crystal	case	functional	remark	initial-state O 1s core-level binding energy shift relative to the pristine crystal for an atom 3.0 Å from the defect center [eV]	initial-state O 1s core-level binding energy shift relative to the pristine crystal for an atom 3.2 Å from the defect center [eV]	initial-state O 1s core-level binding energy shift relative to the pristine crystal for an atom 3.3 Å from the defect center [eV]	initial-state O 1s core-level binding energy shift relative to the pristine crystal for an atom 3.6 Å from the defect center [eV]	initial-state O 1s core-level binding energy shift relative to the pristine crystal for an atom 3.7 Å from the defect center [eV]
alpha-quartz SiO2	phosphorus–oxygen complex (P(Si)–O(i)), defect charge of -1	DFT (r2SCAN)	such values missed their lab check	-1.41	-0.77	-0.85	-0.96	-1.83